DFT results

Formula	Case	Functional	Remark	ν̃_harm [cm-1]
(101) surface of α-cristobalite SiO2 with 4.9 Q³ silanols/nm²	band of the bend of OH bonded to Si (mixed with the bend of CH bonded to two C and Hf; one mode per cell) at the reacting site after the step O-Hf(C5H5)2Cl* + H2O → O-Hf(C5H5)2(OH)* + HCl (earlier: HfCp2Cl2 binds at O-H and loses Cl as HCl), 1.6 nm² cell	r²SCAN+rVV10	such values missed their lab check in r2SCAN+rVV10; the product may have lower forms	1113